First-principles data

| compound | symmetry | system | theory | remark | result |
|---|---|---|---|---|---|
| Th5GeSe4 | I4/m | - | RPBE | - | nitrogen adsorption energy calculated with the RPBE functional -1.11 eV |
| Ca3Pt4ZnAl6 (010) | Immm | - | RPBE | - | nitrogen adsorption energy calculated with the RPBE functional -1.17 eV |
| CoNi7Ge8 | P-1 | - | RPBE | +0.46 eV on another face | nitrogen adsorption energy calculated with the RPBE functional 1.12 eV |
| Fe3Al3Sn2 (10-1) | P-1 | slab: large | RPBE | - | nitrogen adsorption energy calculated with the RPBE functional -0.48 eV; oxygen adsorption energy calculated with the RPBE functional -1.02 eV; RPBE adsorption energy of N relative to that of O 0.547 eV |
| Sr2ZnAl (001) | Amm2 | - | RPBE | - | nitrogen adsorption energy calculated with the RPBE functional -1.07 eV |
| HoNbB4 | P6/mmm | (0001) surface | RPBE | - | nitrogen adsorption energy calculated with the RPBE functional -0.27 eV |
| FeSiB (150) | Cmcm | - | RPBE | - | nitrogen adsorption energy calculated with the RPBE functional -0.86 eV |
| FeCo3Al2 (110) | P4/mmm | - | RPBE | - | nitrogen adsorption energy calculated with the RPBE functional -0.50 eV |
| Ca8Bi5As | I-4 | - | RPBE | +0.30 eV and +0.74 eV on other faces | nitrogen adsorption energy calculated with the RPBE functional 0.56 eV |
| MgPdIn3 (001) | C2/m | - | RPBE | relaxed again to a volume 9% larger than its try's | nitrogen adsorption energy calculated with the RPBE functional 1.11 eV |
| Nb6PdGa (111) | Pm-3 | - | RPBE | - | nitrogen adsorption energy calculated with the RPBE functional -2.66 eV |
| SrInAs | Pnma | - | RPBE | - | nitrogen adsorption energy calculated with the RPBE functional 1.22 eV |
| MnP-type nickel monosilicide (011) | Pnma | - | RPBE | - | nitrogen adsorption energy calculated with the RPBE functional 0.49 eV |
| hafnium indium carbide MAX phase (0001) | - | - | RPBE | - | nitrogen adsorption energy calculated with the RPBE functional -2.41 eV |
| Ru5ZnGe4 | P4/mmm | - | RPBE | - | nitrogen adsorption energy calculated with the RPBE functional -0.58 eV |
| NbSi (111) | Cmcm | - | RPBE | - | nitrogen adsorption energy calculated with the RPBE functional -0.19 eV |
| Hf3Cu2Ge3 | Cmcm | (130) surface | RPBE | - | nitrogen adsorption energy calculated with the RPBE functional -2.51 eV |
| CaSn (010) | Cmcm | - | RPBE | - | nitrogen adsorption energy calculated with the RPBE functional 0.45 eV |
| B2 ScZn | Pm-3m | (110) surface | RPBE | - | nitrogen adsorption energy calculated with the RPBE functional -1.80 eV |
| Zn2VO4 | Imma | (110) surface | RPBE | - | nitrogen adsorption energy calculated with the RPBE functional 2.55 eV |
| Y5AlS4 | I4/m | - | RPBE | - | nitrogen adsorption energy calculated with the RPBE functional -0.84 eV |
| NiZnGa4 (110) | I4/mcm | - | RPBE | relaxed again to a volume 8% larger than its try's | nitrogen adsorption energy calculated with the RPBE functional 0.82 eV |
| UFe4Al8 (100) | I4/mmm | slab: large | RPBE | - | nitrogen adsorption energy calculated with the RPBE functional -1.65 eV; oxygen adsorption energy calculated with the RPBE functional -1.80 eV; RPBE adsorption energy of N relative to that of O 0.15 eV |
| Li2Ca6Tl | P-62m | (11-20) surface | RPBE | - | nitrogen adsorption energy calculated with the RPBE functional -1.81 eV |
| chalcopyrite MgSiAs2 | I-42d | - | RPBE | - | nitrogen adsorption energy calculated with the RPBE functional 0.51 eV |
| Sc4SbS3 | P63/mmc | - | RPBE | −2.70 eV and −2.09 eV on other faces | nitrogen adsorption energy calculated with the RPBE functional -2.87 eV |
| Li2Sr3Sn5 (110) | P4/mbm | - | RPBE | - | nitrogen adsorption energy calculated with the RPBE functional 0.57 eV |
| Y2Zn7Al (112) | P-4m2 | - | RPBE | - | nitrogen adsorption energy calculated with the RPBE functional -0.71 eV |
| Sr8Bi5As | I-4 | - | RPBE | relaxed again to a volume 8% larger than its try's | nitrogen adsorption energy calculated with the RPBE functional 1.16 eV |
| Fe6CoSi (100) | P4/mmm | - | RPBE | - | nitrogen adsorption energy calculated with the RPBE functional -1.03 eV |
| Dy3Ni4Si4 (121) | Immm | - | RPBE | - | nitrogen adsorption energy calculated with the RPBE functional -0.94 eV |
| UCo2Si2 (103) | I4/mmm | - | RPBE | - | nitrogen adsorption energy calculated with the RPBE functional -1.32 eV; oxygen adsorption energy calculated with the RPBE functional -1.58 eV; RPBE adsorption energy of N relative to that of O 0.257 eV |